Task: estimate the MACE-MPA-0 (machine-learned potential) result for a Br dopant on an As site in zinc-blende AlAs [F-43m, #216] (site fraction 1/27).
Answer: substitution energy E_sub 0.43 eV

Q: What does r²SCAN give for a Re dopant on a Sn site in ilmenite-type CaSnO3 (site fraction 1/8) (remark: doubtful)?
A: The substitution energy E_sub is 1.49 eV.

Q: What does HSE06 give for a Ta dopant on a Nb site in Nb2MoNi [P4/mmm, #123] (site fraction 1/16) (remark: doubtful: the result may have an error that comes from the set-up or the analysis)?
A: The substitution energy E_sub is -0.47 eV.

Q: What does r²SCAN+D3(BJ)-ATM give for an Y dopant on a Nb site in ilmenite-type LiNbO3 (site fraction 1/8) (remark: doubtful: it includes the strain energy of another functional's geometry)?
A: The substitution energy E_sub is 3.22 eV.

Q: What does r²SCAN give for a Pb dopant on an Ag site (14-fold site) in SrAg6Sn2 [P4/mmm, #123] (site fraction 1/24)?
A: The substitution energy E_sub is 0.62 eV.

Task: estimate the r²SCAN result for Zn substituting for In in Pd4In3 [R-3] (1 in 12).
Answer: substitution energy E_sub 0.17 eV

Q: What does N12 give for Mg substituting for Pd in MoSi2-type Ti2Pd [I4/mmm] (1 in 9) (remark: doubtful: it includes the strain energy of another functional's geometry)?
A: The substitution energy E_sub is 1.85 eV.

Q: What does r²SCAN+D3(BJ) give for a K dopant on a Sr site in SrP4 [P-1, #2] (site fraction 1/6)?
A: The substitution energy E_sub is 2.26 eV.

Task: estimate the PBEsol result for a Zr dopant on a W site in beta-WB [Cmcm, #63] (site fraction 1/14).
Answer: substitution energy E_sub -1.07 eV

Task: estimate the PBEsol result for a Sr dopant on a K site in KAuS3 [C2/c, #15] (site fraction 1/6).
Answer: substitution energy E_sub -0.65 eV

Task: estimate the revTPSS result for an As dopant on a Sn site in HfPd9Sn2 [P4/mmm, #123] (site fraction 1/4) (remark: doubtful: it includes the strain energy of another functional's geometry).
Answer: substitution energy E_sub 1.64 eV

Q: What does HSE06 give for a Tl dopant on an In site in MgIn2Ga2 [P4/mbm, #127] (site fraction 1/12) (remark: doubtful: it includes the strain energy of another functional's geometry)?
A: The substitution energy E_sub is 0.19 eV.

Q: What does PBEsol give for a Se dopant on an As site in FrRb2Ag3As2 [R-3m, #166] (site fraction 1/8) (remark: doubtful)?
A: The substitution energy E_sub is -0.34 eV.

Q: What does PET-OMat-S (machine-learned potential) give for Fe substituting for Mo (site 2 of 2) in ZrWMo2S8 [P3m1] (1 in 8) (remark: doubtful: it includes the strain energy of another functional's geometry)?
A: The substitution energy E_sub is 2.65 eV.

Q: What does LDA give for a Rh dopant on a Si site in β-Y2Si2O7 (site fraction 1/6) (remark: doubtful: it includes the strain energy of another functional's geometry)?
A: The substitution energy E_sub is 9.64 eV.

Q: What does SCAN give for a Br dopant on a Ru site in B20 RuSi (site fraction 1/16) (remark: doubtful: it includes the strain energy of another functional's geometry)?
A: The substitution energy E_sub is 6.28 eV.

Q: What does mBEEF give for an Ag dopant on a Ca site in kutnohorite CaMnC2O6 (site fraction 1/4) (remark: doubtful: it includes the strain energy of another functional's geometry)?
A: The substitution energy E_sub is 7.16 eV.

Task: estimate the r²SCAN result for a Cd dopant on an In site in chalcopyrite CuInTe2 (site fraction 1/8) (remark: doubtful).
Answer: substitution energy E_sub 0.10 eV

Q: What does HSE06 give for an Ir dopant on a vanadium site in A15 V3Sn [Pm-3n, #223] (site fraction 1/24)?
A: The substitution energy E_sub is -1.38 eV.

Q: What does PBEsol give for a Sn dopant on an In site in La3RhAg2In3 [P31m, #157] (site fraction 1/9)?
A: The substitution energy E_sub is -0.51 eV.

Q: What does r²SCAN give for a Co dopant on a Si site (site 3 of 4) in ordered Si0.5Ge0.5 [R3, #146] (site fraction 1/24)?
A: The substitution energy E_sub is 1.67 eV.

Q: What does r²SCAN+rVV10 give for I substituting for Se (next to 3 Sb) in Ge2Sb4Se3Te5 [Cm] (1 in 9)?
A: The substitution energy E_sub is 0.27 eV.

Task: estimate the LDA result for a Mn dopant on a Cu site (site 1 of 3) in AuCu6Sn5 [P-6m2, #187] (site fraction 1/18) (remark: doubtful: it includes the strain energy of another functional's geometry).
Answer: substitution energy E_sub 1.00 eV

Task: estimate the PET-MAD-S 1.6 (machine-learned potential) result for Pb substituting for Sn in In7Sn2 [P-31m] (1 in 6).
Answer: substitution energy E_sub -0.17 eV

Q: What does HSE06 give for an As dopant on a Te site (3-fold site) in BaScAuTe3 [Cmcm, #63] (site fraction 1/18) (remark: doubtful: the run may have ended in a false, metastable or unconverged electronic or spin state)?
A: The substitution energy E_sub is 1.31 eV.

Q: What does r²SCAN give for a Mn dopant on a Fe site in KFeSe2 [C2/c, #15] (site fraction 1/8)?
A: The substitution energy E_sub is -0.42 eV.

Q: What does optB86b-vdW give for an Au dopant on an Ir site (site 1 of 2) in Ti6Ir7Al16 [Fm-3m, #225] (site fraction 1/7) (remark: doubtful: it includes the strain energy of another functional's geometry)?
A: The substitution energy E_sub is 0.85 eV.

Task: estimate the r²SCAN+SOC result for a S dopant on an As site (next to 4 In) in In6GaP4As3 [Cm, #8] (site fraction 1/9) (remark: doubtful: it includes the strain energy of another functional's geometry).
Answer: substitution energy E_sub 0.13 eV

Task: estimate the SOGGA result for an Al dopant on a Ni site (8-fold site) in Hf2IrNi3Si4 [P-4m2, #115] (site fraction 1/12).
Answer: substitution energy E_sub 0.83 eV

Q: What does PET-MAD-S 1.6 (machine-learned potential) give for Sn substituting for Ge in HfGe2SiO8 [C2/m] (1 in 4)?
A: The substitution energy E_sub is 0.18 eV.

Q: What does r²SCAN+rVV10 give for C substituting for N (site 1 of 3) in InGa5N3As3 [P3m1] (1 in 12)?
A: The substitution energy E_sub is 1.36 eV.

Q: What does r²SCAN+rVV10 give for an Ag dopant on a Mg site (next to 4 Mg and 12 Zn) in Mg3IrZn8 [P3m1, #156] (site fraction 1/9)?
A: The substitution energy E_sub is -0.05 eV.